Formula & System & Theory & Remark & Result \\
\hline
non-crystalline In–Ga–Zn oxide with [In]:[Ga]:[Zn] = 1:3:2 & H on metal at interstitial H (charge -1) & LAK on r2SCAN geometries & such values missed their lab check, which had only other elements; a learned potential made the glass; some sites aren't minima in HSE06; some sites include a lasting rearrangement of the glass; most sites probably have a lower form & size of the quadrupole coupling C_Q of ²H (mean over the 8 sites where it's bonded to 1 In and 1 Zn) 0.055 MHz; size of the quadrupole coupling C_Q of ²H (mean over the 3 sites where it's bonded to 2 Zn) 0.071 MHz \\
amorphous InGaZnO4 (cooled at 270 K/ps) & hydroxyl's H at interstitial H (charge -1; with two electrons trapped on metals) & r2SCAN & such values missed their lab check, which had only other elements; a learned potential made the glass; some sites may ionize in a larger cell; some sites aren't minima in HSE06; most sites include a lasting rearrangement of the glass; most sites are probably less stable than at charge +1 & size of the quadrupole coupling C_Q of ²H (mean over 32 sites) 0.247 MHz; size of the quadrupole coupling C_Q of ²H (lowest of 32 sites) 0.106 MHz; size of the quadrupole coupling C_Q of ²H (highest of 32 sites) 0.318 MHz; scatter (1σ) of the size of the quadrupole coupling C_Q of ²H (over 32 sites) 0.052 MHz; size of the quadrupole coupling C_Q of ²H (mean over the 3 sites where its O is bonded to 2 Ga and 1 Zn) 0.236 MHz; size of the quadrupole coupling C_Q of ²H (mean over the 4 sites where its O is bonded to 2 In) 0.229 MHz \\
non-crystalline In–Ga–Zn oxide with [In]:[Ga]:[Zn] = 2:1:2 & H on metal at interstitial H (charge -1) & LAK on r2SCAN geometries & such values missed their lab check, which had only other elements; a learned potential made the glass; some sites aren't minima in HSE06; some sites include a lasting rearrangement of the glass; most sites probably have a lower form & size of the quadrupole coupling C_Q of ²H (mean over the 3 sites where it's bonded to 2 Zn) 0.063 MHz \\
amorphous In-Ga oxide (In:Ga = 1:5) & hydroxyl's H at interstitial H (charge +1) & HSE06 on r2SCAN geometries & such values missed their lab check, which had only other elements; a learned potential made the glass; some sites include a lasting rearrangement of the glass & size of the quadrupole coupling C_Q of ²H (mean over 8 sites) 0.244 MHz; size of the quadrupole coupling C_Q of ²H (lowest of 8 sites) 0.197 MHz; size of the quadrupole coupling C_Q of ²H (highest of 8 sites) 0.292 MHz; scatter (1σ) of the size of the quadrupole coupling C_Q of ²H (over 8 sites) 0.033 MHz; size of the quadrupole coupling C_Q of ²H (mean over the 4 sites where its O is bonded to 2 Ga) 0.241 MHz; size of the quadrupole coupling C_Q of ²H (mean over the 3 sites where its O is bonded to 1 In and 1 Ga) 0.243 MHz \\